Compound  Symmetry  Case  Functional  Remark  Result
aqueous-phase reaction between H₂O and SiH₂(GeH₃)₂ forming SiH(OH)(GeH₃)₂ and H₂  -  undissociated species, c = 1 mol/L, pure H2O as implicit solvent only  DLPNO-CCSD(T)/CBS//B3LYP-D4 plus ωB97M-V/SMD solvation  checked against only a few measurements  Δ_rG(25 °C) -42.7 kJ mol⁻¹
amorphous indium gallium zinc oxide with an atomic ratio of In:Ga:Zn = 1:1:4  -  Ga atom (neighbours O at 1.87, 1.92, 1.94, 1.95 and 2.02 Å; nearest metal Zn at 2.99 Å; 2.47 Å from the defect) at interstitial H (charge +1; as a hydroxyl; nearest metals Ga at 2.5 Å, Zn at 2.5 Å, Zn at 2.6 Å, Zn at 2.7 Å and In at 2.8 Å)  HSE06 ΔSCF on r2SCAN geometries  not checked against measurements; a learned potential made the glass; without the cell's charged background, about 0.2 eV higher per unit of positive charge  XPS chemical shift ΔE_b of the Ga 2p level relative to its mean in the defect-free film 0.23 eV
TiN(111) with θ(O) = 1 at the next N sites and θ(H) = 1/3 on top of the O  -  MoF6 adsorbed, 0.93 nm² surface unit cell, gas-phase pressure of 10 Pa  transition-state theory on r2SCAN+rVV10  not checked against measurements; includes a rearrangement of the surface  log10 of the equilibrium fractional coverage of the molecular (non-dissociated) precursor state at 250 °C, ignoring its reactions 0.0
the reaction W((CH3)3CN)2(N(CH3)2)2(g) + 4 SiH3Cl(g) → WSi2(s) + 2 CH3C(CH2)CH3(g) + 2 CH3NCH2(g) + 2 SiCl2(g) + 5 H2(g) + 2 NH3(g)  -  -  RPBE//rev-vdW-DF2  this method missed its lab check, putting depositions too far uphill  ΔE_rxn (electronic) 3.02 eV; free energy change of the reaction at 200 °C, 1 bar of each gas -2.71 eV; free energy change of the reaction at 300 °C, 1 bar of each gas -3.81 eV; free energy change of the reaction at 400 °C, 1 bar of each gas -4.92 eV
cubic AsB  F4̄3m, #216  C at the B position (CB), in the q = +1 charge state  r2SCAN meta-GGA  -  isotropic on-site force constant of C 16.1 eV/Å²
AlF₃* → AlF₂* + F* on Rh(111)  -  -  harmonic transition-state theory on rev-vdW-DF2  this method missed its lab check on barriers  log10 of the rate constant of the forward reaction in s⁻¹ at 200 °C 1.1; log10 of the rate constant of the forward reaction in s⁻¹ at 300 °C 3.2; log10 of the rate constant of the forward reaction in s⁻¹ at 400 °C 4.7; log10 of the site-normalized backward rate constant in s⁻¹ at unit coverages, 300 °C 11.7; log10 of the reactive sticking coefficient at 300 °C -2.2
post-reactive complex for HfF₄ + AlCl₃ → HfClF₃ + AlCl₂F (ligand exchange, gas phase)  -  multiplicity: singlet  ωB97M-V//ωB97X-D3(BJ)  not checked against measurements  enthalpy at 298 K with respect to the infinitely separated reactants -152.3 kJ mol⁻¹
reactant complex of the gas-phase ligand exchange Mo(N(CH3)2)4 + Al(CH3)2Cl → Mo(N(CH3)2)3Cl + Al(N(CH3)2)(CH3)2  -  multiplicity: singlet  ωB97M-V//ωB97X-D3(BJ) (ωB97X-V for some structures)  not checked against measurements  enthalpy at 298 K with respect to the infinitely separated reactants -135.4 kJ mol⁻¹
Al2O3 on Al0.25Ga0.75N(0001)  -  model's only N atom bonded to three Ga and one H in the Al0.25Ga0.75N in a stack  PBEsol on HSE06 geometries  atoms' shifts narrowly missed their lab check; one small model of the interface; the glass has partly ordered  initial-state N 1s binding-energy shift (relative to the mean line inside the Al0.25Ga0.75N) 0.54 eV
MoOCl₄ on the mono-H-terminated diamond(100)-(2×1) surface, one H per dimer atom  -  adsorbed without dissociation, 0.99/nm²  rev-vdW-DF2//r2SCAN+rVV10  not checked against measurements; the gap nearly closes, so it's sensitive to the cell and method  adsorption energy E_ads (negative = exothermic) -0.77 eV
a-TiO₂ with a surface OH coverage of 4.1 per nm²  -  reaction MoF6 → MoF5* + F*, 1.46 nm² surface unit cell, gas-phase pressure of 10 Pa  transition-state theory on ωB97M-V//r2SCAN+rVV10  r2SCAN+rVV10 missed its lab check on sticking probabilities; a lower path may exist; one patch of a glass that a learned potential made  log10 k_fwd (k_fwd in s⁻¹, adsorbed reactant) at 250 °C 9.0
aqueous binding of C₄H₄O₆²⁻ to [Cu(H₂O)₆]²⁺ yielding [Cu(C₄H₄O₆)(H₂O)₃] + 3 H₂O  -  ligand, in any protonation state: L-tartrate  r2SCAN-D4/SMD//B3LYP-D4 with no outer waters  the same calculation in ωB97M-V/SMD missed its lab check; the method's mean absolute error on like measurements is 8.8 log units  binding constant expressed as log10 K at 25 °C 14.6
amorphous indium gallium zinc oxide with an atomic ratio of In:Ga:Zn = 4:1:1  -  Zn atom (bonded to 4 O; 3.76 Å from the defect) at interstitial H (charge -1; as H on metal; nearest metals In at 1.8 Å, Zn at 2.1 Å, In at 2.6 Å, Zn at 2.8 Å and In at 3.0 Å)  LAK on r2SCAN geometries  such values missed their lab check; a learned potential made the glass; usually not the lowest form at this charge  C_Q(⁶⁷Zn) -18.8 MHz
amorphous indium gallium zinc oxide with an atomic ratio of In:Ga:Zn = 1:3:2  -  Ga atom (with a share of the trapped electrons; neighbours O at 1.87, 1.88 and 1.97 Å; nearest metal Ga at 2.47 Å; 1.71 Å from the defect) at an O vacancy (charge 0; the missing O was bonded to 3 Ga; nearest metals Ga at 1.4 Å, Ga at 1.7 Å, Ga at 2.1 Å, Ga at 3.5 Å and Ga at 3.5 Å)  r2SCAN meta-GGA  not checked against measurements; a learned potential made the glass; with the core hole its sign may differ  initial-state Ga 1s core-level shift (CLS) from the mean Ga binding energy in the defect-free film -0.12 eV; initial-state ΔBE(Ga 1s) vs. the same atom without the defect -0.20 eV
tetragonal (P42/nmc) HfO2 with Zr on 50% of the cation sites, with the dopants filling adjacent cation planes in turn, normal to the polar phase's a axis  -  stress-free, Hf16Zr16O64 cell  GGA-PBEsol  the same calculation in r2SCAN+rVV10 missed its lab check  ΔE vs. Pca2_1 50.6 meV per formula unit
gaseous Ir(PF3)4  -  name: tetrakis(trifluorophosphine)iridium  binary-encounter-Bethe (BEB) theory on Hartree-Fock orbitals with an ωB97M-V threshold  not checked against measurements; Hartree-Fock's electronic state may differ from DFT's  ionization rate constant K_iz for Maxwellian electrons at T_e = 2 eV 3.3e-16 m³/s; ionization rate constant K_iz for Maxwellian electrons at T_e = 3 eV 2.4e-15 m³/s; ionization rate constant K_iz for Maxwellian electrons at T_e = 5 eV 1.7e-14 m³/s; ionization rate constant K_iz for Maxwellian electrons at T_e = 10 eV 1.1e-13 m³/s